Task: estimate the hybrid DFT (HSE06) result for K2PuAs2O6 in C2/m.
Answer: calculated E_g^dir 2.97 eV

Task: estimate the hybrid DFT (HSE06) result for the potassium cerium yttrium selenide K2CeYSe4 in P2/m.
Answer: calculated E_g^dir 2.84 eV

Task: estimate the hybrid DFT (HSE06) result for ordered Mg0.5Cd0.5S in I-42d.
Answer: calculated E_g^dir 3.23 eV and calculated band gap in the presence of spin-orbit coupling 3.22 eV

Task: estimate the hybrid DFT (HSE06) result for the silver iridium oxide AgIrO3 in P-1.
Answer: calculated E_g^dir 0.87 eV

Q: What does hybrid DFT (HSE06) give for CrV2(PO4)3 in C2/c?
A: The calculated E_g^dir is 2.38 eV.

Task: estimate the hybrid DFT (HSE06) result for the cesium beryllium iodide CsBeI3 in C2/m.
Answer: calculated E_g^dir 5.11 eV, calculated band gap in the presence of spin-orbit coupling 4.84 eV and calculated min. direct gap (incl. SOC) 4.84 eV

Q: What does DFT (r2SCAN) give for the niobium technetium oxide NbTcO4 in I4_1md?
A: The calculated E_g^dir is 1.09 eV.

Q: What does hybrid DFT (HSE06) give for CsRb(O2)Cl in Cm?
A: The calculated E_g^dir is 2.76 eV.

Task: estimate the hybrid DFT (HSE06) result for the bismuth iron titanium oxide Bi2FeTiO6 in C2/c.
Answer: calculated E_g^dir 2.09 eV and calculated band gap in the presence of spin-orbit coupling 1.80 eV

Task: estimate the hybrid DFT (HSE06) result for the thulium protactinium sulfide TmPaS4 in P2/m (remark: 4f levels left out).
Answer: calculated E_g^dir 2.63 eV, calculated band gap in the presence of spin-orbit coupling 2.17 eV and calculated min. direct gap (incl. SOC) 2.43 eV

Q: What does hybrid DFT (HSE06) give for Rb2HgNp2Se6 in C2/m?
A: The calculated E_g^dir is 1.99 eV.

Q: What does hybrid DFT (HSE06) give for the rubidium iron fluoride RbFeF4 in P4/mbm?
A: The calculated E_g^dir is 4.93 eV.

Q: What does r2SCAN+rVV10 give for the lithium calcium neptunium telluride Li2CaNpTe4 in P2/m?
A: The calculated E_g^dir is 0.86 eV and the calculated band gap in the presence of spin-orbit coupling is 0.69 eV.

Task: estimate the hybrid DFT (HSE06) result for YbSi2O2N2 in P1.
Answer: calculated E_g^dir 2.29 eV, calculated band gap in the presence of spin-orbit coupling 1.68 eV and calculated min. direct gap (incl. SOC) 1.68 eV

Q: What does r2SCAN+rVV10 give for the calcium silver chloride CaAgCl3 in C2/m?
A: The calculated E_g^dir is 3.62 eV.

Task: estimate the hybrid DFT (HSE06) result for Y3O3Te in R-3.
Answer: calculated E_g^dir 1.12 eV, calculated band gap in the presence of spin-orbit coupling 0.44 eV and calculated min. direct gap (incl. SOC) 1.12 eV

Task: estimate the hybrid DFT (HSE06) result for Eu2YbAsCl3 in P4/mmm.
Answer: calculated E_g^dir 0.67 eV

Q: What does DFT (r2SCAN) give for SrSiH6 in R-3m?
A: The calculated E_g^dir is 3.39 eV.

Q: What does DFT (r2SCAN) give for ScIn2AlO6 in R3?
A: The calculated E_g^dir is 3.27 eV.

Task: estimate the r2SCAN+U result for the silver copper iron fluoride AgCuFeF6 in C2/c.
Answer: calculated E_g^dir 1.05 eV

Task: estimate the hybrid DFT (HSE06) result for ordered CrBr0.5Cl1.5 in Pm.
Answer: calculated E_g^dir 3.20 eV

Q: What does hybrid DFT (HSE06) give for K3FeO2 in P41212?
A: The calculated E_g^dir is 2.63 eV.

Task: estimate the hybrid DFT (HSE06) result for CmSiS3 in P2_1/c.
Answer: calculated E_g^dir 3.23 eV and calculated band gap in the presence of spin-orbit coupling 2.81 eV

Task: estimate the DFT (r2SCAN) result for K2Zn(NH2)4 in P2_1/c.
Answer: calculated E_g^dir 2.75 eV

Task: estimate the hybrid DFT (HSE06) result for Rb2Pu(PO4)2 in P-3.
Answer: calculated E_g^dir 3.32 eV

Q: What does hybrid DFT (HSE06) give for Te2Br in Pnma?
A: The calculated E_g^dir is 0.94 eV, the calculated band gap in the presence of spin-orbit coupling is 0.84 eV and the calculated min. direct gap (incl. SOC) is 0.97 eV.
In the lab, Te2Br (phase not stated) shows a band gap of 0.6 eV (single crystal, electrical conductivity vs temperature).

Q: What does hybrid DFT (HSE06) give for the magnesium tantalum oxide Mg2Ta2O7 in P-1?
A: The calculated E_g^dir is 5.70 eV, the calculated band gap in the presence of spin-orbit coupling is 5.57 eV and the calculated min. direct gap (incl. SOC) is 5.69 eV.

Q: What does hybrid DFT (HSE06) give for the manganese chromium tantalum oxide Mn2CrTaO6 in R3?
A: The calculated E_g^dir is 3.85 eV and the calculated band gap in the presence of spin-orbit coupling is 3.78 eV.

Task: estimate the hybrid DFT (HSE06) result for C12H10O2PbS2 in P2_1/c.
Answer: calculated E_g^dir 2.13 eV, calculated band gap in the presence of spin-orbit coupling 1.59 eV and calculated min. direct gap (incl. SOC) 1.85 eV

Task: estimate the hybrid DFT (HSE06) result for Cs3Sr2F7 in I4/mmm.
Answer: calculated E_g^dir 7.90 eV and calculated band gap in the presence of spin-orbit coupling 7.87 eV

Q: What does hybrid DFT (HSE06) give for the copper palladium oxide Cu3PdO6 in P2/m?
A: The calculated E_g^dir is 1.17 eV.

Q: What does GW (G₀W₀@HSE06) give for Fe3O4 in Cmcm?
A: The calculated E_g^dir is 1.51 eV, the calculated band gap in the presence of spin-orbit coupling is 1.33 eV, the quasiparticle renormalization factor Z at the VBM is 0.66 and the Z factor at the conduction band edge is 0.68.